Calculated properties

Crystal & Symmetry & System & Theory & Result \\
\hline
Ti2AlN MAX phase & - & (0001) plane strained biaxially by +2.4%, remaining dimensions unchanged & PBEsol & mean distance to the nearest neighbour 2.278 Å; shortest distance from Al to its first shell of neighbours 2.852 Å; longest distance from Al to its first shell of neighbours 3.036 Å \\
W3Ru & Pm-3m & lattice fixed to that of W3Ni & PBEsol & mean distance to the nearest neighbour 2.730 Å; mean distance from the Ru site to its 12 nearest neighbours 2.730 Å \\
In2AlAs3 & I-4m2 & on the lattice of In2AlP3 & PBEsol & mean distance to the nearest neighbour 2.460 Å; mean distance from the As site to its 4 nearest neighbours 2.486 Å \\
fcc Ir & Fm-3m & +1.8% shear strain between [001] and [110] & PBEsol & mean distance to the nearest neighbour 2.691 Å; shortest distance from Ir to its first shell of neighbours 2.691 Å; longest distance from Ir to its first shell of neighbours 2.726 Å \\
SrPb & Cmcm & lattice fixed to that of SrSn & PBEsol & mean distance to the nearest neighbour 3.202 Å; mean distance from the Pb site to its 2 nearest neighbours 3.045 Å \\
3C-SiC & F-43m & -3% uniaxial strain along [001], other dimensions held & PBEsol & mean distance to the nearest neighbour 1.871 Å; shortest distance from C to its first shell of neighbours 1.871 Å; longest distance from C to its first shell of neighbours 1.871 Å \\
Ti2NbCN2 & I4/mmm & lattice fixed to that of Ti2VCN2 & PBEsol & mean distance to the nearest neighbour 2.068 Å; mean distance from the Nb site to its 6 nearest neighbours 2.107 Å \\
zinc-blende ZnSe & - & (111) plane strained biaxially by +2%, remaining dimensions unchanged & PBEsol & mean distance to the nearest neighbour 2.459 Å; shortest distance from Zn to its first shell of neighbours 2.459 Å; longest distance from Zn to its first shell of neighbours 2.475 Å \\
ScAuGe & F-43m & lattice fixed to that of ScAuSn & PBEsol & mean distance to the nearest neighbour 2.780 Å; mean distance from the Ge site to its 4 nearest neighbours 2.780 Å \\
SrMg2N2 & P-3m1 & [11-20] axis strained by +1.6%, remaining dimensions unchanged & PBEsol & mean distance to the nearest neighbour 2.278 Å; shortest distance from Mg to its first shell of neighbours 2.165 Å; longest distance from Mg to its first shell of neighbours 2.233 Å \\
CsCl-type rubidium bromide & - & lattice fixed to that of CsBr & PBEsol & mean distance to the nearest neighbour 3.678 Å; mean distance from the Rb site to its 8 nearest neighbours 3.678 Å \\
BiScAl2N4 & R-3m & lattice fixed to that of YScAl2N4 & PBEsol & mean distance to the nearest neighbour 2.134 Å; mean distance from the Bi site to its 6 nearest neighbours 2.459 Å \\
MgZn2Te3 & P3m1 & lattice fixed to that of MgCd2Te3 & PBEsol & mean distance to the nearest neighbour 2.757 Å; mean distance from the Zn site to its 4 nearest neighbours 2.772 Å \\
YNi2Si2 & I4/mmm & lattice fixed to that of YPd2Si2 & PBEsol & mean distance to the nearest neighbour 2.523 Å; mean distance from the Ni site to its 4 nearest neighbours 2.359 Å \\
half-Heusler ZrCoSb & F-43m & on the lattice of ZrCoBi & PBEsol & mean distance to the nearest neighbour 2.659 Å; mean distance from the Sb site to its 4 nearest neighbours 2.659 Å \\
barium monosulfide & Fm-3m & lattice fixed to that of PbS & PBEsol & mean distance to the nearest neighbour 2.950 Å; mean distance from the Ba site to its 6 nearest neighbours 2.950 Å \\
Sb2GaP2As & I-4m2 & lattice fixed to that of In2GaP2As & PBEsol & mean distance to the nearest neighbour 2.454 Å; mean distance from the Sb site to its 4 nearest neighbours 2.634 Å \\
boron arsenate & I-4 & lattice fixed to that of BPO4 & PBEsol & mean distance to the nearest neighbour 1.506 Å; mean distance from the As site to its 4 nearest neighbours 1.706 Å \\
Ga & Cmce & +3.6% shear strain between [010] and [001] & PBEsol & mean distance to the nearest neighbour 2.484 Å; shortest distance from Ga to its first shell of neighbours 2.471 Å; longest distance from Ga to its first shell of neighbours 2.780 Å \\
molybdenum monophosphide & P-6m2 & [1-100] axis strained by +1.5%, remaining dimensions unchanged & PBEsol & mean distance to the nearest neighbour 2.446 Å; shortest distance from P to its first shell of neighbours 2.446 Å; longest distance from P to its first shell of neighbours 2.453 Å \\
zinc-blende cadmium(II) sulfide & F-43m & (001) plane strained biaxially by -3.6%, remaining dimensions unchanged & PBEsol & mean distance to the nearest neighbour 2.466 Å; shortest distance from S to its first shell of neighbours 2.466 Å; longest distance from S to its first shell of neighbours 2.466 Å \\
Cu3Sn & Pm-3m & lattice fixed to that of Pt3Sn & PBEsol & mean distance to the nearest neighbour 2.832 Å; mean distance from the Cu site to its 12 nearest neighbours 2.832 Å \\
MgZnO2 & P-4m2 & (100) plane strained biaxially by +2%, remaining dimensions unchanged & PBEsol & mean distance to the nearest neighbour 1.995 Å; shortest distance from Mg to its first shell of neighbours 1.990 Å; longest distance from Mg to its first shell of neighbours 1.998 Å \\
cadmium metaphosphate & P-31m & lattice fixed to that of CdAs2O6 & PBEsol & mean distance to the nearest neighbour 1.857 Å; mean distance from the P site to its 6 nearest neighbours 1.788 Å \\